Computed values

According to r2SCAN, NaNbSe2 (space group P63/mmc) has a mean Bader basin volume (Na) of 9.1 Å³, a mean Bader basin volume (Nb) of 15.1 Å³ and a mean Bader basin volume (Se) of 28.8 Å³. At the r2SCAN level, Al2IrNb (space group P4/mmm) shows a mean Bader basin volume (Nb) of 18.7 Å³, a mean Bader basin volume (Ir) of 25.1 Å³ and a mean Bader basin volume (Al) of 8.2 Å³.